Calculated properties

| Compound | Space group | Case | experiment | Functional | Theoretical band gap [eV] |
|---|---|---|---|---|---|
| Ag₂SnCl₆ | R-3 | - | - | DSH | 4.99 |
| Hf2NbV5S12 | P1 | +1.2% biaxial strain in the (001) plane | - | DD-r2SCANH+SOC | 1.15 |
| ordered Zr₀.₅Ti₀.₅AuAl | C2/m | - | - | optB88-vdW | 0.00 |
| ordered Cd₀.₄Zn₀.₆O | Cm | -1.2% uniaxial strain along [100] | Cd0.4Zn0.6O (alloy, wurtzite, P63mc): optical gap = 2.95 eV (direct, electrodeposited polycrystalline film, optical transmission) | DFT-r2SCAN | 0.48 |
| BeSe | P4/nmm | - | BeSe (F-43m): band gap = 4.0 eV | DD-r2SCANH | 4.33 |
| Ag₂TeI₄ | I4/m | +0.8% biaxial strain in the (100) plane | - | v2-sregTM | 1.76 |
| GaAl₂P₂Sb | I-4m2 | +3% biaxial strain in the (001) plane, other dimensions held | - | DD-r2SCANH | 1.76 |
| ordered Ga₀.₇₅Al₀.₂₅Sb | Amm2 | - | - | HSEsol | 1.01 |
| ordered Hg₀.₂₅Zn₀.₇₅S₀.₂₅Se₀.₇₅ | Cm | - | - | DFT-HSE06 | 1.55 |
| Mo₃Co₃Al₂ | R32 | at 4 GPa | - | DFT-HSE06 | 0.00 |
| ScCd₃AlO₆ | R3m | at 16 GPa | - | evGW@r2SCAN | 2.45 |
| ordered Sc₀.₅In₀.₂₅Al₀.₂₅N | R-3m | -1% uniaxial strain along [0001] | - | DFT (LDA) | 1.25 |
| ordered AlSb₀.₂₅P₀.₇₅ | Amm2 | - | - | r2SCAN0 | 1.83 |
| PtAg₃ | C2/m | - | - | DFT-r2SCAN | 0.00 |
| Mg₂HfO₄ | C2/m | -2.25% biaxial strain in the (100) plane, other dimensions held | - | DFT (LDA) | 3.91 |
| TiIrRh₂ | P4/mmm | - | - | DFT-HSE06 | 0.00 |